We ran r2SCAN+U on SrV4O10 (space group P-1) and found that its E_form is -2.6 eV per atom. We ran LDA on Mg6Nb21C26 (space group Fm-3m) and found that its E_form is -0.4 eV per atom.